Crystal, Space group, System, Method, Remark, Result
Sc2Zn2Sn, P4/mbm, "neutral Sn vacancy defect, 30-atom cell", DFT (LDA), -, density of states within about 0.4 eV of the Fermi level 0.640 states/eV per atom
TaNbCSe2, P3m1, "sheet, 3 layers", r2SCAN+D3(BJ), doubtful, cleavage energy 0.57 J/m²
NiAg2Cu4, R3m, "(11-20) surface, 4.0 Å film", DFT-r2SCAN, -, surface energy 1.43 J/m²
VCoSi, Pnma, "(001) surface, 6.8 Å film", BLYP, -, density of states within about 0.2 eV of the Fermi level 1.213 states/eV per atom
Hf3ZrTaS6Se4, Cm, -, vdW-DF-C09, -, density of states within about 0.4 eV of the Fermi level 0.271 states/eV per atom
FeCo2, C2/m, "(001) surface, 7.9 Å film", DFT-HSE06, doubtful: it includes the strain energy of another functional's geometry, surface energy 2.67 J/m²
Fe3CoPt2Ni6, Pm, -, DFT-PBEsol, -, density of states within about 0.4 eV of the Fermi level 1.110 states/eV per atom; spin polarisation near the Fermi level -36.08 %; largest spin moment on one atom 2.743 μB; energy of mixing from FePtNi2 and FeCoNi2 in the Pm structure 7.116 meV/atom
TiNb2TaC4, P4/mmm, "neutral C vacancy defect (next to 4 Nb and 2 Ta), 32-atom cell", vdW-DF3-opt1, -, density of states within about 0.4 eV of the Fermi level 0.335 states/eV per atom
SrRh2Ga2, Cmme, "Si at the Ga position (4-fold site), 1 in 12", HSE12, -, density of states within about 0.4 eV of the Fermi level 0.295 states/eV per atom
W4MoS7Se3, Cm, "sheet, 2 layers", r2SCAN+D3(BJ), -, cleavage energy 0.47 J/m²
LaFeAl2O6, R3, "neutral Al vacancy (site 2 of 2), 40-atom cell, from the pure elements", r2SCAN+rVV10, not the ground state, formation energy 10.36 eV
V11Mo, Immm, "neutral vanadium vacancy defect (site 4 of 5), 24-atom cell", r2SCAN-L, -, density of states within about 0.4 eV of the Fermi level 1.507 states/eV per atom